Crystal, Space group, Case, Theory, Remark, Result
NiCu2O2, #15, moments alternating up-down-up-down, PBEsol+U, -, magnetization M 0.00 μB/atom
MgK2SiTeSe3, Cm, on the lattice of MgTl2SiTeSe3, r2SCANh, -, lowest photon energy hν with α ≥ 10 μm⁻¹ 4.032 eV; reflectance at 589 nm 17.61 %; refractive index n (λ = 589 nm) 2.446; 589 nm extinction coefficient 0.000; refractive index n (λ = 193 nm) 2.393; 193 nm extinction coefficient 1.916
lanthanum stannate (La2Sn2O7), #227, -, PET-OMAD-S (machine-learned potential), -, volume per atom 14.0 A^3/atom
CdNi2Br6, P-31m, -, DD-r2SCANH, -, calculated VBM–CBM gap 4.07 eV
TlNa2SbO4, #121, -, SevenNet-l3i5 (machine-learned potential), -, formation enthalpy -1.39 eV per atom
SnAu4Sb, #99, -, SevenNet-l3i5 (machine-learned potential), doubtful: it relaxed to a cell whose proportions differ from the given one's by over 8%, volume per atom 21.3 A^3/atom
CoCdMgAs2O8, #1, "(001) biaxial strain, ε = -0.8%", DFT (r2SCAN), -, max. atomic spin moment m_s 2.688 Bohr magnetons
AlIrBaO6, #149, -, N12, -, density of states within about 0.4 eV of the Fermi energy 0.650 states/eV per atom
C6H16I2N2Pd, #15, at a pressure of 4 GPa, hybrid DFT (HSE06), -, calculated smallest direct gap 2.651 eV; reciprocal of the direction-averaged inverse hole effective mass 1.380 m_e
Mn8ReW3, #156, -, OFR2, -, density of states within about 0.4 eV of the Fermi energy 1.139 states/eV per atom
Ni3Pt5, #166, -, SevenNet-0 (machine-learned potential), without LO-TO splitting, highest-frequency Γ mode without LO–TO splitting 219 cm^-1
InOsHf2, #123, -, PET-OMat-S (machine-learned potential), without LO-TO splitting, highest-frequency Γ mode without LO–TO splitting 160 cm^-1